Simulation summary

formula; system; functional; remark; result
a-In–Ga–Zn–O with cation ratio In:Ga:Zn = 1:2:1; "O atom (bonded to 3 In and 1 Ga; 2.76 Å from the defect) at interstitial H (charge +1; as a hydroxyl; nearest metals Ga at 2.4 Å, Zn at 2.7 Å, In at 2.7 Å, Ga at 2.8 Å and In at 3.0 Å)"; HSE06 on r²SCAN geometries; "such values missed their lab check; a learned potential made the glass; the sign means little, as η is near 1"; ¹⁷O quadrupolar coupling constant C_Q -3.29 MHz
the reaction Mo(N(CH3)2)2* → Mo(CH3NCH2)(N(CH3)2)* + H* on Mo(110); -; harmonic transition-state theory on RPBE//rev-vdW-DF2; -; "200 °C forward rate constant, log10(k/s⁻¹) 3.3; 300 °C forward rate constant, log10(k/s⁻¹) 4.9; 400 °C forward rate constant, log10(k/s⁻¹) 6.0; base-10 logarithm of the per-site reverse rate constant in s⁻¹ at 300 °C and unit coverages -0.8"
an O vacancy in amorphous In-Ga-Zn oxide (In:Ga:Zn = 2:3:1); mean over sites; hybrid DFT (HSE06); "a learned potential made the glass; not checked against measurements; the RPA puts such levels lower in energy; some of its traps are shallow in r2SCAN, and may ionise in a larger cell"; "(2+/0) CTL below the CBM -0.03 eV; +2/0 defect level depth below the conduction band edge (positive = below EC), after any hop to a lower-energy site in each charge state -0.18 eV; trap depth of ε(+2/0) below the CBM, no hop between the two charge states 0.09 eV"
substitutional Al on W sites at the WSi2(110)/TiN(111) interface (tetragonal WSi2, Ti-terminated TiN); area per solute 0.71 nm², supercell with 4:9 surface cells, rotation angle 0.2°, in-plane strains in TiN of 1.2% and 0.4%; RPBE; "not checked against measurements; an idealized interface, with no sites tried inside the TiN"; segregation energy at the most stable site, relative to a substitutional site in bulk WSi2 (negative = favorable segregation) -2.22 eV